Simulation summary

O substituting for F in K2PtF6 [P-3m1] (5.56% O) was studied in rVV10, where its computed widest band gap in the vicinity of the Fermi level equals 1.371 eV and its computed energy separation between the highest filled and lowest empty states equals 0.430 eV.

Within HSE06@PBE, vacancy-ordered double perovskite Cs2PtBr6 (110) (slab thickness = 7.5 Å) is found to have an electron affinity χ of 4.48 eV.

ordered In0.5GaAl0.5O3 [Cm] was studied in GGA-PBEsol, where its heat of formation equals -2.11 eV/atom.

Within GGA-PBEsol, the neutral point defect V_{Ga} in Ga2Te5 [I4/m] (28-atom supercell, Te-rich conditions) is found to have an E_form of 1.94 eV.